1. ZnInGaO4 (indium gallium zinc oxide) (space group R3m, No. 160), vacancy on O's site, ordered model, O site with 3 Ga and 1 Zn neighbors, q = +2, defect density 1e20 cm⁻³, without phonon-carrier scattering, isotropic average: PBEsol (partly with r²SCAN force constants) + T-matrix and Boltzmann transport (remark: the same calculation in r2SCAN missed its lab check on dopants that give free carriers; the defect's scattering is probably a little low; the change in the bonds probably reaches beyond the atoms calculated; the real, disordered material conducts heat much less well; a lower structure may have been missed; this charge state may not be the stable one) lattice thermal conductivity (LTC) at T = 200 K 29.5 W/m·K, lattice thermal conductivity (LTC) at T = 400 K 13.7 W/m·K, lattice thermal conductivity (LTC) at T = 600 K 8.95 W/m·K
2. gas-phase dissociation GeCl(NMe2)2 → Ge(NMe2)2 + Cl: B2GP-PLYP-D3(BJ)//ωB97X-D3(BJ) (remark: not checked against measurements) BDE at 0 K 2.20 eV